Simulation summary

Calculations on splitting of Si(OSiH3)2(OH)–CH3 (a cluster mimicking low-k organosilica) at the Si–C bond by HF and H3O⁺ acting together in water (reactants plus 3 explicit H2O, preformed etchant complex conc. 1 M, associative mechanism, alt. to lowest path found) with PBE0-D3(BJ)/SMD//B3LYP-D4 (remark: this method missed its lab check) yield an activation free energy at 25 °C (largest rise from the reactants or any earlier minimum) of 170.2 kJ mol⁻¹.
With HSE06, we obtain for diffusion of interstitial Sb in gallium arsenide (path: the lowest for long-range travel, charge +1) (remark: a rival form or path lies close; the same calculation in r2SCAN missed its lab check) a migration volume ΔVm = ∂Em/∂P of -3.4 Å³, a minimum ∂Em/∂ε_biax over orientations, (001) plane, tensile strain positive of 15 meV/%, a maximum ∂Em/∂ε_biax over orientations, (001) plane, tensile strain positive of 23 meV/%, a smallest signed change in migration barrier per unit tensile strain over all orientations, uniaxial stress along [110] of -44 meV/% and a maximum strain derivative of the migration barrier over orientations, uniaxial stress along [110] (tensile strain positive) of 67 meV/%.
With r2SCAN, we obtain for polar orthorhombic (Pca21) ZrO2 with Ce on 12.5% of the cation sites (ε = -2% (biaxial), (111) film, Zr28Ce4O64 SQS supercell, uniform P reversal, oxygen moving across the cation planes via a Pbcm structure) (remark: not checked against measurements) a ferroelectric switching energy barrier of 131.7 meV per formula unit, a ΔE between final and initial polarization states, E_final − E_initial, with dopants kept on their original sites of 6.6 meV per formula unit and a c-axis spontaneous polarization, half the polarization change on switching of 70.9 μC/cm².
With LAK on r2SCAN geometries, we obtain for a Zn atom (bonded to 4 O and 1 H; to 4 O without the defect; 1.83 Å from the defect) at an O vacancy holding two H (charge 0; as two H on metals; the missing O was bonded to 3 In and 1 Zn; nearest metals In at 2.0 Å, Zn at 2.3 Å, In at 2.5 Å, In at 2.5 Å and Zn at 2.6 Å) in amorphous indium gallium zinc oxide with an atomic ratio of In:Ga:Zn = 2:1:3 (remark: such values missed their lab check; a learned potential made the glass) a ⁶⁷Zn quadrupole coupling C_Q (eQV_zz/h) of 17.6 MHz.
With harmonic transition-state theory on r2SCAN+rVV10//rev-vdW-DF2, we obtain for the reaction Si2H6* → 2 SiH3* on Ni/Si-terminated NiSi(111) precovered with 8.6 CO per nm² (1.16 nm² cell) (remark: the same calculation in rev-vdW-DF2 missed its lab check on clean surfaces' barriers; the surface itself rearranges; the saddle has no imaginary mode on a rigid slab; the layer rearranges into a higher form than its reference, and a lower one may exist; DFT didn't follow the whole path) a log10(k1/s⁻¹), forward step, T = 200 °C of -9.8, a log10(k1/s⁻¹), forward step, T = 300 °C of -6.4 and a log10(k1/s⁻¹), forward step, T = 400 °C of -4.0.
With r2SCAN+rVV10, we obtain for RuO4 adsorption on OH- and H-covered Ge(100)-2×1, one OH and one H per dimer, all OH on the same side of the row (non-dissociative adsorption, θ = 0.78 nm⁻²) (remark: the gap nearly closes, so it's sensitive to the cell and method; at best metastable, as a reacted form is lower in r2SCAN+rVV10) a Q_Bader(adsorbate), net of -0.31 e and an E_vac(after adsorption) − E_vac(before adsorption) of 0.47 eV.
With HSE06 on r2SCAN+rVV10 geometries, we obtain for orthorhombic Pca2₁ Hf0.5Zr0.5O2 ((101)-oriented film at -3% biaxial strain, single Hf16Zr16O64 special quasirandom structure, lowest unconstrained polarization-switching path found for 32 formula units) (remark: not checked against measurements; the path passes a structure below both polar states; its saddle is one of uniform reversal) a ferroelectric switching energy barrier of 8.8 meV per formula unit.
With HSE06, we obtain for substitutional Pt on the Si site (Pt_Si) in 3C-silicon carbide (F-43m) (3C polytype, q = -1, S = 3/2, ~Td) a total carbon spin population of 1.53 electrons, a total platinum spin population of 0.92 electrons and a total silicon spin population of 0.54 electrons.